At the rev-vdW-DF2 level, Ir(C2H4)2Cp adsorbed on Ir(211) precovered with 7.7 CO per nm² (lateral cell area: 1.82 nm²) shows a shortest iridium-iridium bond from adsorbate to surface of 2.60 Å, a minimum adsorbate–surface C–Ir distance of 2.11 Å, a minimum adsorbate–surface H–Ir distance of 1.76 Å, a maximum Ir-C bond length within the adsorbate of 2.37 Å, a longest intra-adsorbate C-C bond length of 1.51 Å and a C–H bond length in the adsorbate of 1.28 Å.